| Compound | System | Method | Remark | Enthalpy at 298 K relative to the separated reactants [kJ/mol] |
|---|---|---|---|---|
| the product complex of the gas-phase reaction Zr(N(CH3)2)4 + Si(NH2)4 → Zr(NHSi(NH2)3)(N(CH3)2)3 + HN(CH3)2 | singlet; second reactant: a molecular model of an amino group; surface modeled: silicon nitride | PW6B95-D3(BJ)//ωB97X-D3(BJ) | not checked against measurements | -101.2 |
| product-side complex on the gas-phase ligand-exchange pathway from PtF6 + Al(CH3)3 to Pt(CH3)F5 + Al(CH3)2F | triplet electronic state | r2SCAN-D4//ωB97X-D3(BJ) | not checked against measurements; strong spin-orbit coupling is left out | -551.9 |
| pre-reactive complex for gas-phase ligand exchange between RuCl2(CO)3 and AlH3 to form RuHCl(CO)3 and AlH2Cl | S = 0 | PW6B95-D3(BJ)//ωB97X-D3(BJ) | not checked against measurements | -69.4 |
| pre-reactive complex for gas-phase ligand exchange between MoO2I2 and Al(CH3)2Cl to form MoO2ClI and Al(CH3)2I | S = 0 | ωB97M-V//ωB97X-D3(BJ) | not checked against measurements | -74.9 |